According to DFT-LDA, Mg₃Hg₂ZnSe₆ (magnesium mercury zinc selenide) in P3m1, trigonal has a formation energy per atom of -0.78 eV/atom. At the r²SCAN level, BaZnMgTe₃ (barium zinc magnesium telluride) in Cmcm, orthorhombic shows a formation energy per atom of -1.05 eV/atom. According to r²SCAN+D3(BJ)-ATM, HfVInN (hafnium vanadium indium nitride) in P3̄m1, trigonal has a formation energy per atom of -0.93 eV/atom. At the GGA-PBEsol level, Pb₂Ge₃SeTe₄ in Imm2, orthorhombic shows a formation energy per atom of -0.18 eV/atom. At the PET-OMat-S (machine-learned potential) level, Mn₂OsSi (manganese osmium silicide) in Pmmm, orthorhombic shows a formation energy per atom of -0.25 eV/atom. According to HSE, La₆MnZnN₂ (lanthanum manganese zinc nitride) in I4/mmm, tetragonal (remark: doubtful) has a formation energy per atom of -0.60 eV/atom. According to PET-OMat-S (machine-learned potential), LaRuCoB₂ (lanthanum ruthenium cobalt boride) in I4̄m2, tetragonal has a formation energy per atom of -0.47 eV/atom. At the HSE level, Sc6CoPtCu4 in C2/m shows a formation energy per atom of -0.45 eV/atom.